Simulation summary

When Bi4AlScBa3 [#8] is calculated with HSE06, the calculated bandgap is 0.47 eV.
We ran HSE06 on Bi2Ga2Pt4Zr3Hf [#5] and found that its calculated bandgap is 1.24 eV.